| Compound | System | Method | Remark | Stable charge state at the VBM of amorphous La2O3 [e] | Charge state of lowest formation energy at the conduction band minimum of amorphous La2O3 [e] |
|---|---|---|---|---|---|
| oxygen vacancy with incorporated chlorine near the interface between amorphous La2O3 and the amorphous SiO2 beneath it | 1.8 Å into the amorphous La2O3 from interface 1 | HISS | one site in one model; shallow levels aren't counted; includes a wider rearrangement of the stack | 1 | -1 |